Computed values

## amorphous phase of InGaZnO4 (270 K/ps quench), O atom (bonded to 3 Ga; 1.98 Å from the defect) at interstitial H (charge -1; as a hydroxyl; nearest metals Ga at 2.5 Å, Zn at 2.6 Å, Ga at 2.6 Å, In at 2.8 Å and Ga at 3.0 Å)
LAK on r²SCAN geometries results
remark: such values missed their lab check; a learned potential made the glass; metals trap two of the electrons, and in HSE06 such forms are almost never as stable as charge +1; includes a lasting rearrangement of the glass
¹⁷O NMR quadrupolar coupling parameter C_Q: 4.35 MHz

## Si(100)-(2×1), with one OH and one H on each dimer, and every OH on the same side of the row, band of the umbrella of CH3 bonded to N (3 modes per cell) at the reacting site after the step O-H* + Hf(NEtMe)4 → O-Hf(NEtMe)3* + HNEtMe, 1.2 nm² cell
rev-vdW-DF2 results
remark: not checked against measurements; the product may have lower forms
absolute IR intensity A per cell (E-field perpendicular to the surface): 0.8 km/mol

## an interstitial O2 molecule in amorphous In-Ga-Zn oxide (In:Ga:Zn = 1:3:2), at a site beside a void where it rests at charge 0 as a triplet O2 molecule, with O bonded to In at 2.39 Å, and O bonded to Zn at 2.41 Å, Fermi level at the conduction band minimum, against O2 gas
HSE06 (relaxed in HSE06) results
remark: a learned potential made the glass; not checked against measurements, and a related check on crystals missed; without dispersion; one site in one model
defect formation energy E^f[X^q] for q = 0: 1.68 eV
defect formation energy E^f[X^q] for q = -1: 0.43 eV
defect formation energy E^f[X^q] for q = -2: -0.48 eV

## TiN (100), bare, trichloro(propyl)silane adsorbed, simulation cell cross-section 1.16 nm²
r²SCAN+rVV10 results
remark: not checked against measurements
adsorption energy of the intact molecule, negative when bound: -1.91 eV

## beta-Si3N4 (P63/m), interstitial C, net spin 1 μB at charge -1 and 0 μB at charge -2, in a metastable form at charge -1
DFT-HSE06 results
remark: such values missed their lab check
relaxation energy in charge state -1, from the equilibrium geometry of charge state -2: 1.40 eV
Huang–Rhys factor for lattice relaxation after the charge-state change -2 → -1, evaluated in charge state -1: 37
1D effective phonon energy ħΩ, charge -1, -1/-2 CCD: 33 meV
relaxation energy in charge state -2, from the equilibrium geometry of charge state -1: 1.29 eV
Huang–Rhys factor for lattice relaxation after the charge-state change -1 → -2, evaluated in charge state -2: 24
1D effective phonon energy ħΩ, charge -2, -1/-2 CCD: 49 meV

## Pca2₁ ZrO2 with 9.38% Mn on cation sites, compensated by vacancies on 4.69% of O sites, fully relaxed (zero stress), one Zr29Mn3O61 SQS realization, single ferroelectric domain, Voigt axes 1 ∥ long lattice vector and 3 ∥ P counted from fluorite
DFT-r2SCAN results
remark: not checked against measurements; a more distorted form of the stress-free polar phase is lower
C44: 62 GPa
C55: 64 GPa
C66: 80 GPa

## porous methylated silica glass (SiCOH) containing two CH3 groups per three Si (modeled by Si27C18O45H54), reaction Si-CH3 + NH3 → Si-NH2 + CH4 of one molecule with one Si-CH3 bond, scission of a representative 1.84 Å bond, with 3 O and 1 C around the attacked silicon and 3 H and 1 Si around the leaving carbon, whose other bonds lie 111°, 111° and 112° from it
rev-vdW-DF2 on r²SCAN+rVV10 geometries results
remark: not checked against measurements; the glass is a bond-switching model
energy of the pre-reaction complex relative to the gas-phase molecule and the bare glass: -0.25 eV

## the reaction AlH3F* → AlH2F* + H* on Al-terminated γ-TiAl(110)
rev-vdW-DF2 results
remark: this method missed its lab check; a bond is so stretched that an adsorbate may be little more than its pieces
barrier height from the adsorbed reactant to the transition state: 0.24 eV

## Cu3AsSe4 (I-42m, tetragonal), r²SCAN geometry
r²SCAN + SOC results
Fermi velocity averaged over the Fermi surface: 3.51 ×10⁵ m/s

## amorphous indium gallium zinc oxide with an atomic ratio of In:Ga:Zn = 1:1:2, O atom (neighbours Ga at 1.95 Å (which has 4 O), Zn at 2.05 Å (4 O), Ga at 2.14 Å (3 O), Ga at 2.19 Å (5 O); 2.92 Å from the defect) at an O vacancy (charge 0; the missing O was bonded to 2 Ga and 1 Zn; nearest metals Ga at 1.5 Å, Ga at 1.8 Å, Ga at 3.2 Å, Zn at 3.3 Å and Zn at 3.4 Å)
LAK on r²SCAN geometries results
remark: such values missed their lab check; a learned potential made the glass; includes a lasting rearrangement of the glass; the sign means little, as η is near 1
¹⁷O NMR quadrupolar coupling parameter C_Q: -1.67 MHz
η_Q: 0.94

## substitutional H on the Se site in freestanding 1T-ZrSe2 monolayer
rev-vdW-DF2 results
remark: depends on the cell's size; a lower bound, as the guest's own compounds aren't counted; not checked against measurements
formation energy in charge state 0, Zr-rich conditions, with H in equilibrium with H2 gas: -0.17 eV
formation energy in charge state 0, Se-rich conditions, with H in equilibrium with H2 gas: 1.78 eV

## gas-phase reaction SnH2(PH3) → SnH2 + PH3
ωB97M(2)//PBE0-D3(BJ) results
remark: not checked against measurements
BDE at 298 K: 62.8 kJ mol⁻¹

## 4H-SiC (P63mc), F on C's site next to interstitial F, 4H polytype, charge +1, spin 1/2, on the quasi-cubic site of C, about C1 symmetry, nucleus: Si with 4 C at 1.89 to 1.91 Å, 3.26 Å from the atom with the most spin
DD-PBE0 on HSE06 geometries results
remark: probably depends on the cell's size
spin-up minus spin-down electron count in the atom's Voronoi cell: 0.017 electrons

## reaction H2* → 2 H* on Mo(110) precovered with 2.3 PhEt per nm², 1.75 nm² cell, PhEt: ethylbenzene
harmonic transition-state theory on optB88-vdW//rev-vdW-DF2 results
remark: the same calculation in rev-vdW-DF2 missed its lab check on clean surfaces' barriers; it may split as it lands
log₁₀ of the forward rate constant k_f (s⁻¹) at 200 °C: 12.5
log₁₀ of the forward rate constant k_f (s⁻¹) at 300 °C: 12.6
log₁₀ of the forward rate constant k_f (s⁻¹) at 400 °C: 12.7

## gas-phase reaction Sn(allyl)Me3 → SnMe3 + allyl
a collision-limit estimate on PBE0-D3(BJ) results
remark: not checked against measurements
common logarithm of an upper bound on the high-pressure-limit rate constant in s⁻¹ at 200 °C: -5.6
common logarithm of an upper bound on the high-pressure-limit rate constant in s⁻¹ at 300 °C: -1.4
common logarithm of an upper bound on the high-pressure-limit rate constant in s⁻¹ at 400 °C: 1.6

## wurtzite AlN with B on 25% of the cation sites, with the dopants confined to every second basal plane, stress-free, Al36B12N48 cell, uniform polarization reversal through the layered hexagonal structure
r²SCAN+rVV10 results
remark: this method missed its lab check; real films switch at far lower fields
intrinsic coercive field from the maximum slope of the switching path, forward: 69.7 MV/cm
backward intrinsic coercive field (maximum-slope estimate from the switching path): 65.2 MV/cm

## Si0.5Ge0.5(100)-(2×1), with one Cl on each dimer atom, etch step (*Ge)(*Si)SiCl2 + HCl(g) → (*Si)SiCl3 + *GeH (HCl breaking the Si-Ge back bond; once the site has reacted with 1 HCl), 1.22 nm^2 surface supercell
HSE06-D3(BJ)//r²SCAN+rVV10 with a ωB97M-V cluster correction results
remark: not checked against measurements; includes the strain of a crowded layer; one random arrangement of the alloy
ΔE_ads before reaction (negative if bound): -0.17 eV

## α-cristobalite SiO2(101) with 4.9 single silanols per nm², reaction O-H* + MoOCl4 → O-MoCl4(OH)* (addition across a double bond), 1.63 nm² cell
transition-state theory on r²SCAN+rVV10 results
remark: not checked against measurements; a higher saddle may lie on the way
decadic logarithm of the rate per available site in 1/s, from the gas phase over the barrier, at 1 Torr and 100 °C: -2.9
decadic logarithm of the rate per available site in 1/s, from the gas phase over the barrier, at 1 Torr and 200 °C: -2.3
decadic logarithm of the rate per available site in 1/s, from the gas phase over the barrier, at 1 Torr and 300 °C: -1.9
decadic logarithm of the rate per available site in 1/s, from the gas phase over the barrier, at 1 Torr and 400 °C: -1.6
log₁₀ of the first-order rate constant for reaction from the adsorbed state, in s⁻¹, at 100 °C: -2.0
log₁₀ of the first-order rate constant for reaction from the adsorbed state, in s⁻¹, at 200 °C: 1.1

## TiO2 (anatase, 16 f.u.) with Ti partially replaced by 1 Sc and 1 V, most favorable arrangement found, P1 symmetry, no external stress
r²SCAN+rVV10 results
remark: not checked against measurements
effective number of neighbours coordinating vanadium: 5.1
largest vanadium shift from the ideal position: 0.23 angstrom
average Sc bond length: 2.051 angstrom
shortest bond distance involving scandium: 2.002 angstrom
effective number of neighbours coordinating scandium: 5.8
largest scandium shift from the ideal position: 0.03 angstrom

## bare copper(111), (cyclopentadienyl)tris(dimethylamido)hafnium adsorbed on a full inhibitor layer of benzotriazole (bound by benzotriazole → C6H4N3* + ½ H2; 4.7 per nm²), simulation cell cross-section 1.48 nm²
transition-state theory on optB88-vdW//r²SCAN+rVV10 results
remark: not checked against measurements; with estimated vibrations
decadic logarithm of the molecular desorption rate constant in s⁻¹ at 150 °C: 10.6
decadic logarithm of the molecular desorption rate constant in s⁻¹ at 250 °C: 12.2

## inward diffusion of C at the stepped Ir(211) surface, 1.4 C atoms/nm², from its most stable site up to 2.15 Å deep to that 2.15 to 4.3 Å deep
BEEF-vdW + harmonic transition-state theory on rescaled rev-vdW-DF2 geometries and vibrations results
common logarithm of the first-order rate constant (s⁻¹) at 200 °C: -14.0
common logarithm of the first-order rate constant (s⁻¹) at 300 °C: -9.4
common logarithm of the first-order rate constant (s⁻¹) at 400 °C: -6.1

## Hf3Si2 (P4/mbm, tetragonal), r²SCAN geometry
DFT-r2SCAN results
ρλ along the a axis at constant λ: 17.0 ×10⁻¹⁶ Ω m²
ρλ along the c axis at constant λ: 11.6 ×10⁻¹⁶ Ω m²
resistivity scaling figure of merit ρλ (constant-λ approximation, from orientation-averaged σ): 14.7 ×10⁻¹⁶ Ω m²

## polar dissociation of an isolated SrCl2 molecule to SrCl⁺ and Cl⁻ by electron impact
B2GP-PLYP-D3(BJ)//ωB97X-D3(BJ) results
remark: not checked against measurements
thermodynamic threshold (T = 0 K): 6.87 eV

## H–N bond scission of NH* to H* + N* over the Si termination of NbSi2(10-12)
r²SCAN+rVV10//rev-vdW-DF2 results
remark: not checked against measurements; the surface itself rearranges
reaction energy at infinite separation of the adsorbed species: 0.20 eV

## gaseous Nb(NtBu)Br, name: bromo(tert-butylimido)niobium
ωB97M-V//ωB97X-D3(BJ) results
remark: the singlet is spin-contaminated, so the true gap is probably about twice this
S–T gap E_singlet − E_triplet (without ZPVE): 0.25 eV

## baddeleyite (zirconium oxide), tellurium replacing oxygen, O site, CN = 3 (Zr), d_avg = 2.09 Å, M = 0 μB (q = +8), 1 μB (q = +7)
DFT-HSE06 results
remark: it has rearranged away from the named sites; one charge is never the lowest (negative U); an unsure charge correction; one vibration describes it poorly; such barriers missed their lab check, and real ones can be far lower
height of the crossing point above the initial-state minimum in the configuration coordinate diagram, electron capture at q = +8: 1.20 eV
Marcus barrier height for electron trapping at the defect with charge +8: 0.21 eV

## the gas-phase reaction Sc(nPr)Cl2 → ScCl2 + nPr
a collision-limit estimate on r²SCAN-D4//PBE0-D3(BJ) results
remark: not checked against measurements
common logarithm of an upper bound on the high-pressure-limit rate constant in s⁻¹ at 200 °C: -10.2
common logarithm of an upper bound on the high-pressure-limit rate constant in s⁻¹ at 300 °C: -5.0
common logarithm of an upper bound on the high-pressure-limit rate constant in s⁻¹ at 400 °C: -1.4

## the first intermediate in the aqueous cleavage of the Ge-Si bond of Ge(SiH3)(OH)2-SiH3 (a cluster model of SiGe) by OH⁻, 3 further explicit waters, etchant at 1 mol/L, associative path; at this point: adduct
B3LYP-D4/C-PCM results
Ge-Si bond distance (bond to the leaving group): 2.399 angstrom

## beta-Ga2O3 (C2/m), interstitial N, charge 0, spin 1/2, about C1 symmetry, nucleus: Ga with 3 O at 1.82 to 1.84 Å and 1 N at 1.89 Å, 1.89 Å from the atom with the most spin
DFT-HSE06 results
remark: the isotropic part lacks core polarization
A_iso(⁶⁹Ga): -71.7 MHz
⁶⁹Ga anisotropic hyperfine parameter b (A∥ = a + 2b): 5.24 MHz

## amorphous In-Zn oxide (In:Zn = 1:1), O atom (bonded to 2 In and 1 Zn; to 2 In and 2 Zn without the defect; 2.16 Å from the defect) at an O vacancy (charge +2; the missing O was bonded to 3 In; nearest metals In at 1.9 Å, In at 2.1 Å, In at 2.6 Å, Zn at 2.9 Å and Zn at 3.3 Å)
HSE06 on r²SCAN geometries results
remark: such values missed their lab check; a learned potential made the glass
¹⁷O NMR quadrupolar coupling parameter C_Q: 5.85 MHz

## solid In(C4H10NO)(Me)2 (C4H10NO has SMILES CNCCC[O-]), molecular crystal, space group P21, 2 formula units per primitive cell, hypothetical packing copied from the Ga analogue
PBE0-D4//rev-vdW-DF2 results
remark: the same calculation in rev-vdW-DF2 missed its lab check on differences between like compounds; melting and decomposition are ignored; this method overstates metal-organics' vapor pressures, on average over tenfold; the real compound may be bridged, and far less volatile; a very soft mode may overstate the entropy and pressure
vapour pressure at 25 °C expressed as log₁₀(p/Pa): -2.8
vapour pressure at 100 °C expressed as log₁₀(p/Pa): 1.1
vapour pressure at 150 °C expressed as log₁₀(p/Pa): 2.9
vapour pressure at 200 °C expressed as log₁₀(p/Pa): 4.3
sublimation point at 1 Torr: 400 K

## ligand redistribution Ga(C2H5)3(g) + SiH2Cl2(g) → Ga(C2H5)2Cl(g) + SiH2ClCH2CH3(g)
ωB97X-D3(BJ) results
entropy of activation at 298 K and 1 bar (singlet pathway, from separated reactants): -199.1 J/(mol K)
ΔZPVE from the separated reactants to the singlet TS: 9.0 kJ mol⁻¹